DFT results

compound, space group, theory, remark, result
Rh₂Sr₃, "R3̄, #148", DFT (r2SCAN), the magnetic order is undecided, largest atomic moment 0.14 μB; magnetisation 0.03 T; size of the spin polarisation at Fermi level 24 %
Ga₃Co₂Sr, "Cmcm, #63", DFT (r2SCAN), -, largest atomic moment 1.51 μB; magnetisation 0.00 T; size of the spin polarisation at Fermi level 0.00 %; lead of parallel spins over the best other order -19 meV per magnetic atom
NiYSi, "P4/nmm, #129", DFT (r2SCAN), the magnetic order is undecided, largest atomic moment 0.04 μB; magnetisation 0.03 T; size of the spin polarisation at Fermi level 6 %; lead of parallel spins over the best other order 0.0 meV per magnetic atom
Al₄Fe₃Mn, "P4/mmm, #123", DFT (r2SCAN), -, largest atomic moment 2.98 μB; magnetisation 0.06 T; size of the spin polarisation at Fermi level 14 %; lead of parallel spins over the best other order -78 meV per magnetic atom
Ni₂Co₃Y, "Cmmm, #65", DFT (r2SCAN), -, largest atomic moment 1.87 μB; magnetisation 0.78 T; size of the spin polarisation at Fermi level 65 %; lead of parallel spins over the best other order 31 meV per magnetic atom
TiCrMn, Amm2, DFT (r2SCAN), -, largest atomic moment 2.54 μB; magnetisation 0.00 T; size of the spin polarisation at Fermi level 0.00 %
Ca₄Ba₃, "I4/mmm, #139", DFT (r2SCAN), -, largest atomic moment 0.10 μB; magnetisation 0.00 T; size of the spin polarisation at Fermi level 0.00 %
MnCa₅O₆, "C2/m, #12", DFT (r2SCAN), -, largest atomic moment 4.31 μB; magnetisation 0.00 T; lead of parallel spins over the best other order -1 meV per magnetic atom
NiSr₂, "Pnma, #62", r2SCAN+rVV10, the magnetic order is undecided, largest atomic moment 0.37 μB; magnetisation 0.00 T; size of the spin polarisation at Fermi level 0.00 %; lead of parallel spins over the best other order -4 meV per magnetic atom
Mn₅Ni₃Li₄O₁₆, "P2/m, #10", hybrid DFT (HSE06), -, largest atomic moment 2.62 μB; magnetisation 0.65 T
PdV, "P4/mmm, #123", DFT (r2SCAN), -, largest atomic moment 1.85 μB; magnetisation 0.00 T; size of the spin polarisation at Fermi level 0.00 %; lead of parallel spins over the best other order -76 meV per magnetic atom
SrLaCuGaO5, Cc, r2SCAN+rVV10, -, largest atomic moment 0.51 μB; magnetisation 0.00 T